First-principles data

Q: What does DFT-r2SCAN give for the neutral point defect O_{i} in Mn3PtN [P-4m2, tetragonal] (vs. pure elements, 40 atoms/cell)?
A: The formation enthalpy is -0.64 eV.

Task: estimate the DFT-PBEsol result for a Ti2HfMoC4(010) slab [C2/m, monoclinic] (4.6 Å thick).
Answer: E_surf 3.62 J/m2

Q: What does r2SCAN+D3(BJ) give for a sheet of Ti2Sn3S4Se6 [Cm] (1 layer)?
A: The calculated band gap is 0.64 eV.

Q: What does r2SCAN+D3(BJ) give for ZrTiI5Br [Cm, monoclinic] (remark: doubtful: the k-mesh, or the interpolation on it, may be too coarse)?
A: The maximum site-projected spin moment is 0.852 μ_B.

Q: What does N12 give for the neutral point defect Va_{As} in B3P2As [P3m1, trigonal] (vs. pure elements, 24 atoms/cell) (remark: doubtful: the cell, or its vacuum, may be too small for this result)?
A: The formation enthalpy is 4.25 eV.

Q: What does DFT-r2SCAN give for the (10-10) surface of MgYAl4 [P-3m1] (4.8 Å film)?
A: The E_surf is 1.04 J/m2.

Task: estimate the DFT-PBEsol result for the neutral point defect Va_{Sb} (next to 2 Fe and 8 Zr) in Zr10FeSb5 [C2, monoclinic] (32 atoms per supercell).
Answer: average DOS within approximately ±0.4 eV of the Fermi level 0.940 states/eV per atom and maximum site-projected spin moment 0.000 μ_B

Task: estimate the DFT-PBEsol result for an Y2GeSb(001) slab [Cmcm, orthorhombic] (8.2 Å thick).
Answer: workfunction 3.64 eV